Calculated properties

HSE06-D3(BJ)//r2SCAN+rVV10 gives the reaction O-Cu(acac)* + H2 → O-CuH* + Hacac (co-reactant's ligand exchange; following O-H* + Cu(acac)2 → O-Cu(acac)* + Hacac; the grafted Cu is bonded to one O of the surface) on alpha-cristobalite SiO2 (101) surface, single silanol coverage 4.9 /nm² (1.63 nm² cell) (remark: not checked against measurements) an adsorption energy before reaction (negative if bound) of -0.05 eV, a reaction energy (from the separated reactants to the separated products) of 1.48 eV, a reaction energy (from the separated reactants to the adsorbed products, before desorption) of 0.38 eV and a desorption energy of the gaseous product of 1.10 eV.

r2SCAN+rVV10//rev-vdW-DF2 predicts that CH3CH(CH3)OH on the (110) surface of molybdenum precovered with 2.9 (CH3)3CN species per nm² (1.75 nm² cell) (remark: the same calculation in rev-vdW-DF2 missed its lab check on clean surfaces) has an adsorption energy (negative if bound) of -0.59 eV.

r²SCAN gives Bi migration by the vacancy mechanism in ScAl in Pm-3m (starting from Bi on Sc's site and a vacancy of Sc, whose lowest pair has Bi moved to Al's site) a Bader charge of Bi (in the lowest state) of -1.42 e, a magnetic moment of Bi (in the lowest state) of 0 μB, a relaxation volume (in the lowest state) of -5.4 Å³, a shortest Bi-Sc distance (in the lowest state) of 2.93 Å and a shortest Bi-Al distance (in the lowest state) of 3.05 Å.

rev-vdW-DF2 gives Ag_6/m-HfO2(-111) with 2.3 terminal OH/nm² and 2.3 bridging OH/nm² (unreacted with the surface) (remark: the same calculation in r2SCAN+rVV10 missed its lab check) an energy of the heaped or upright form less the flat-lying form of -0.35 eV.

harmonic transition-state theory on RPBE//rev-vdW-DF2 predicts that HCOOH* dissociation into HCO* and OH* on Ir(111) with 2.9 preadsorbed CH2CHCH2 per nm² (1.03 nm² cell) (remark: any barrier to entering the layer is left out) has a log10 of the reaction probability per collision from the gas (300 °C, if the layer doesn't block it) of -15.0.

PBEsol on r2SCAN+rVV10 geometries gives an IrAl(001)/KNbO3(001)/IrAl(001) capacitor (P4mm film, Ir-terminated electrodes) under short-circuit boundary conditions (16 cation planes thick, ending in NbO2 below and KO above, CsCl-type IrAl strained to fit the film, abrupt single-domain model, polarized toward the top interface) (remark: not checked against measurements; the electrode is strained by up to 6.1%; sensitive to the k-mesh; carriers spilled into the film in r2SCAN+rVV10, so barriers and fields reflect a pinned band edge, not the interface) an out-of-plane electric field in the film (negative if it opposes the polarization) of -1.2 MV/cm.

rev-vdW-DF2 predicts that the reaction Ta(N(CH3)2)5(NH3)* → Ta(N(CH3)2)4(NH3)* + N(CH3)2* on N-terminated ε-TaN(10-11) has a Ta-N distance in the transition state (breaking bond) of 2.90 Å, a magnitude of the transition state's imaginary frequency (rigid slab) of 33 cm-1, a net Bader charge on the adsorbate in the transition state of 0.04 e and a zero-point correction to the forward barrier of -0.01 eV.

r²SCAN predicts that an O atom (bonded to 3 In and 1 Zn; 3.02 Å from the defect) at an O vacancy (charge 0; the missing O was bonded to 3 In and 1 Zn; nearest metals In at 1.8 Å, In at 2.1 Å, Zn at 2.4 Å, In at 2.4 Å and Ga at 2.9 Å) in In-Ga-Zn oxide (amorphous, 3:1:1 metal atomic ratio) (remark: not checked against measurements; a learned potential made the glass; with the core hole its sign may differ) has an initial-state O 1s binding-energy shift (relative to its element's mean in the defect-free film) of -0.20 eV and an initial-state O 1s binding-energy shift (relative to the same atom without the defect) of 0.14 eV.

r²SCAN predicts that a Ga vacancy with added 2 H near the interface of Al2O3 on GaN(0001) (0.8 Å into the GaN from interface 1, the Ga face, (0001), of GaN against Al2O3) (remark: one site in one model; one charge is only metastable; a broken-symmetry spin state; the same calculation in HSE06 missed its lab check) has a transition level above valence band of GaN (+1/0) of -0.26 eV.

binary-encounter-Bethe (BEB) theory on G0W0 levels//ωB97X-D3(BJ) gives gaseous NbFCl2 (name: dichlorofluoroniobium) (remark: not checked against measurements) a total electron-impact ionization cross section at 70 eV of 12.7 Å², a total electron-impact ionization cross section at 100 eV of 12.4 Å², a total electron-impact ionization cross section at 200 eV of 9.91 Å², a total electron-impact ionization cross section at 500 eV of 5.86 Å² and a total electron-impact ionization cross section at 1000 eV of 3.57 Å².

LAK on r2SCAN geometries gives an O atom (bonded to 3 Ga; 3.99 Å from the defect) at an O vacancy holding two H (charge +2; as one H on metal and a hydroxyl; the missing O was bonded to 3 Ga; nearest metals Ga at 1.8 Å, Ga at 1.9 Å, Ga at 2.3 Å, Ga at 3.0 Å and Ga at 3.7 Å) in amorphous Ga2O3 (remark: such values missed their lab check; a learned potential made the glass) a quadrupole coupling C_Q of ¹⁷O of 3.89 MHz.

r2SCAN+rVV10 gives Cl-adsorbed β-Si3N4(0001) (rearranged, initially bare, 9.3 atoms/nm²) (1.50 nm² cell) (remark: a rebuilt layer, which a real surface needn't reach; from a provisional projection) a mean ICOHP of the intact back bonds to N before the modification (lifted surface Si bonded to 2 Cl of the added atoms) of -9.89 eV and a mean ICOHP of the intact back bonds to N after the modification (lifted surface Si bonded to 2 Cl of the added atoms) of -7.90 eV.

ωB97M-V//r2SCAN+rVV10 with a CCSD(T) cluster correction gives the etch step (*Ge)2(*GeH)Ge(SH) + H2O(g) → (*Ge)2(*GeH)Ge(OH) + H2S(g) (H2O replacing SH) on SH/H-terminated Ge(100)-(2×1), one SH and one H per dimer, with the SH groups all on one side of the row (at a site where one Ge atom starts bonded to S at 2.26, Ge at 2.45, Ge at 2.46, Ge at 2.50 Å, 1.28 nm² cell) (remark: r2SCAN+rVV10 missed its lab check on barriers) an activation barrier (from the adsorbed state) of 1.40 eV, a transition-state energy (relative to the separated reactants) of 1.01 eV and a reverse barrier (from the adsorbed products) of 0.76 eV.

r2SCAN with semicore states gives an In atom (bonded to 4 O at 2.02 to 2.08 Å) in In-Ga-Zn oxide (amorphous, 2:3:1 metal atomic ratio) (defect-free, quenched sample 7) (remark: such values missed their lab check, which had only other elements; a learned potential made the glass; the sign means little, as η is near 1) a quadrupole coupling C_Q of ¹¹⁵In of -127 MHz.

harmonic transition-state theory on r2SCAN+rVV10//rev-vdW-DF2 predicts that SiCl2OC(CH3)(CHC(CH3)(O))* → SiClOC(CH3)(CHC(CH3)(O))* + Cl* on Sc/Si-terminated ScSi(010) (axes c < a < b) (remark: the same calculation in rev-vdW-DF2 missed its lab check on barriers) has a log10 of the forward rate constant in s⁻¹ (200 °C) of 11.3, a log10 of the forward rate constant in s⁻¹ (300 °C) of 11.6, a log10 of the forward rate constant in s⁻¹ (400 °C) of 11.8 and a log10 of the backward rate constant in s⁻¹ (300 °C, per site at unit coverages) of 0.9.

harmonic transition-state theory on RPBE//rev-vdW-DF2 predicts that the reaction Si3H8* + Cl* → SiH3SiH2SiH2* + HCl* on Si-terminated TaSi2(10-12) precovered with 7.9 Cl per nm² (1.53 nm² cell) (remark: the surface itself rearranges; the layer rearranges into a lower form than its reference; an adsorbed state may be short-lived; it may split as it lands; the layer has a lower arrangement that the search missed; the barrier may be too high, as the path starts above the reactants' lowest state; the layer rearranges into a higher form than its reference, and a lower one may exist; may include a further rebuilding of the surface; may be too fast, as any rise to the separated fragments isn't counted) has a log10 of the forward rate constant in s⁻¹ (200 °C, per site at unit coverages) of -16.5, a log10 of the forward rate constant in s⁻¹ (300 °C, per site at unit coverages) of -11.6 and a log10 of the forward rate constant in s⁻¹ (400 °C, per site at unit coverages) of -8.2.

harmonic transition-state theory on RPBE//rev-vdW-DF2 predicts that the reaction SiH3CH3* → SiH2CH3* + H* on Si-terminated Mo3Si(110) precovered with 7.4 CH3 per nm² (1.35 nm² cell) (remark: the layer rearranges into a higher form than its reference, and a lower one may exist; the layer has a lower arrangement that the search missed; the reactant is unbound in this method, so this means little) has a log10 of the forward rate constant in s⁻¹ (200 °C) of 10.7, a log10 of the forward rate constant in s⁻¹ (300 °C) of 11.2 and a log10 of the forward rate constant in s⁻¹ (400 °C) of 11.5.

DD-PBE0 on HSE06 geometries predicts that Ga on Al's site next to O on N's site in wurtzite AlN in P63mc (charge 0, spin 1/2, about Cs symmetry, nucleus: N with 3 Al at 1.87 to 1.89 Å and 1 Ga at 1.96 Å, 1.96 Å from the atom with the most spin, mean of 2 alike) (remark: this charge is never the stable one) has an isotropic ¹⁴N hyperfine coupling a of 24.0 MHz, an axial ¹⁴N hyperfine coupling b (A∥ = a + 2b) of 2.45 MHz, a quadrupole coupling eQVzz/h of ¹⁴N of 1.08 MHz and a net spin on the atom (in its Voronoi cell) of 0.055 electrons.

r²SCAN gives tin incorporated on the boron sublattice in hexagonal ZrB2 (zirconium diboride) in P6/mmm (rich limits set by the pure elements or spontaneous vacancies, ignoring other compounds) (remark: not checked against measurements; may not be converged with the cell's size) a solution energy (Zr-rich, Sn from bulk Sn) of 5.28 eV and a solution energy (B-rich, Sn from bulk Sn) of 6.88 eV.

RPBE on r2SCAN geometries gives V on Ir's site in amorphous Ir45Ta55 (mean over sites) (remark: not checked against measurements; a learned potential made the glass; some hops end in hardly any well; only 2 sites gave a value; sites were chosen for an easy hop of the host's atom) a barrier to hop into a neighbouring Ir vacancy of 0.79 eV.

r2SCAN on HSE06 geometries gives titanium incorporated on the gallium sublattice in GaAs (gallium arsenide) (charge -1, spin 1, about Td symmetry, nucleus: As with 4 Ga at 2.44 to 2.45 Å, 6.21 Å from the atom with the most spin, mean of 12 alike) a quadrupole coupling eQVzz/h of ⁷⁵As of -9.16 MHz and a net spin on the atom (in its Voronoi cell) of 0.003 electrons.

PBEsol on r2SCAN+rVV10 geometries gives a free-standing (001) slab of polar orthorhombic (Pca21) ZrO2 with 6 cation layers (polar axis c, 1×2 cell, with 2 × (OH⁻ added on the positive face and H⁺ added on the negative face), doped with 2 Sm for Zr and 1 O vacancy per 53 Å² cell, dopants in the outermost cation layer at the polarization's positive face) (remark: not checked against measurements; includes a lasting rearrangement of the host) a solution energy (taking up bixbyite Sm2O3 and giving off monoclinic ZrO2) of -0.410 eV per Sm.

LAK on r2SCAN geometries predicts that a Ga atom (bonded to 4 O; 3.05 Å from the defect) at interstitial H (charge +1; as a hydroxyl; nearest metals Ga at 2.3 Å, Zn at 2.6 Å, Zn at 2.6 Å, Ga at 3.1 Å and Zn at 3.1 Å) in amorphous Ga-Zn mixed oxide with a molar Ga-to-Zn ratio of 2:1 (remark: such values missed their lab check; a learned potential made the glass) has a quadrupole coupling C_Q of ⁷¹Ga of 12.1 MHz.

HSE06 on r2SCAN geometries predicts that a Zn atom (neighbours O at 1.91, 2.01 and 2.13 Å; H at 1.63 Å; nearest metal Zn at 2.69 Å; 1.63 Å from the defect) at an O vacancy holding one H (charge -1; as H on metal; the missing O was bonded to 1 Ga and 2 Zn; nearest metals Ga at 1.5 Å, Zn at 1.5 Å, Zn at 1.9 Å, Zn at 3.1 Å and Zn at 3.2 Å) in amorphous Ga-Zn mixed oxide with a molar Ga-to-Zn ratio of 1:5 (remark: such values missed their lab check; a learned potential made the glass; it may ionize in a larger cell; metals trap two of the electrons, and in HSE06 such forms are almost never as stable as charge +1) has a quadrupole coupling C_Q of ⁶⁷Zn of 25.9 MHz and a field-gradient asymmetry η of 0.55.

r²SCAN predicts that tetragonal MgF2 (magnesium fluoride) in P42/mnm (rutile-type structure, in shear on (110) along [001], other stresses relaxed) has a strain energy (at 1.4% shear strain) of 0.4 meV/atom, a strain energy (at 3.5% shear strain) of 2.4 meV/atom, a strain energy (at 7% shear strain) of 9.6 meV/atom, a strain energy (at 10.5% shear strain) of 21.4 meV/atom, a strain energy (at 14% shear strain) of 37.7 meV/atom and a strain energy (at 17.5% shear strain) of 58.1 meV/atom.

r²SCAN gives Sn_Al at the Σ5 (310)[001] STGB of CsCl-type RhAl (substituting for Al 1.3 Å from the boundary plane, one solute atom per 0.84 nm²) (remark: not checked against measurements) a segregation energy from a substitutional site in bulk RhAl (negative if bound) of -0.77 eV.

RPBE//rev-vdW-DF2 gives the reaction Ni(iPr-amd)2(g) + Al(CH3)3(g) → NiAl(s) + 2 CH3CH(CH3)NC(CH3)NC(CH3)CH3(g) + 3/2 C2H4(g) + 5/2 H2(g) (iPr-amd: N,N'-diisopropylacetamidinate) (remark: this method missed its lab check, putting depositions too far uphill) an electronic reaction energy of 0.35 eV, a reaction free energy with each gas at 1 bar (200 °C) of -2.83 eV, a reaction free energy with each gas at 1 bar (300 °C) of -3.37 eV and a reaction free energy with each gas at 1 bar (400 °C) of -3.92 eV.

HSE06 at r2SCAN's lattice gives a pair made of beryllium in an interstitial position and iron incorporated on the gallium sublattice in GaN (gallium nitride) (charge 0, Cs symmetry, local vibrational mode: the 2nd highest of 4 found about its light atoms) (remark: may lie within the host's longitudinal optical band) a harmonic wavenumber of 779 cm-1.

HSE predicts that silver incorporated on the tin sublattice in rutile tin dioxide in P42/mnm (net spin 1 μB at charge 0 and 2 μB at charge -1) (remark: such barriers missed their lab check, and real ones can be far lower) has a classical capture barrier from the configuration-coordinate curves (electron capture at charge 0) of 0.07 eV, a Marcus capture barrier (electron capture at charge 0) of 0.11 eV and a Marcus capture barrier (hole capture at charge -1) of 0.10 eV.

DD-PBE0 on r2SCAN+rVV10 geometries predicts that Sr-site-substituted SrTiO3 in the perovskite structure (4 Pb per 8 f.u.) (one quasi-random cell, stress-free, space group P42mc) (remark: not checked against measurements) has a calculated band gap of 3.05 eV.

DD-r2SCAN gives a pair made of titanium incorporated on the hafnium sublattice and antisite silicon on the hafnium sublattice in zircon-type hafnium silicate (in its lowest form at each charge) (remark: not checked against measurements) a relaxation volume (charge -1, Fermi level at the valence band top) of -9.7 Å³ and a relaxation volume (charge -1, Fermi level at the conduction band bottom) of -13.6 Å³.

r²SCAN predicts that an O atom (bonded to 2 In and 1 Zn; 2.95 Å from the defect) at interstitial H (charge +1; as a hydroxyl; nearest metals Zn at 2.5 Å, Zn at 2.5 Å, Zn at 2.5 Å, Zn at 2.6 Å and Zn at 2.8 Å) in In-Ga-Zn oxide (amorphous, 5:1:6 metal atomic ratio) (remark: such values missed their lab check; a learned potential made the glass; includes a lasting rearrangement of the glass; the sign means little, as η is near 1) has a quadrupole coupling C_Q of ¹⁷O of -4.59 MHz and a field-gradient asymmetry η of 0.98.